Simulation summary

At the r²SCAN+rVV10 level, a shorted capacitor of wurtzite Al0.67Sc0.33N (0001) on Mo(110) and under Ti-ended TiN(111) (8 cation planes thick, ordered alloy with zigzag chains of the rarer cation, bcc Mo and rock-salt TiN strained to fit the film, abrupt single-domain model, polarized toward the top interface, at the interface that the polarization points toward) (remark: not checked against measurements; the top electrode is strained by up to 5.6%) shows an area-normalised count of contacts from film scandium to electrode titanium of 25.3 per nm², a shortest Sc(film)–Ti(electrode) distance of 2.78 Å, an average Sc(film)–Ti(electrode) contact distance of 3.68 Å, an area-normalised count of contacts from film aluminum to electrode titanium of 21.7 per nm², a shortest Al(film)–Ti(electrode) distance of 3.00 Å and an average Al(film)–Ti(electrode) contact distance of 3.02 Å.